Computed values

When TaNbAsP (P3m1) is calculated with SCAN, the density of states within about 0.2 eV of the Fermi energy is 0.178 states/eV per atom. We ran LDA on PtCu$_{2}$Al (Cmmm, no. 65) and found that its density of states within about 0.2 eV of the Fermi energy is 0.378 states/eV per atom and its Fermi velocity averaged over the Fermi surface is 6.550 10⁵ m/s.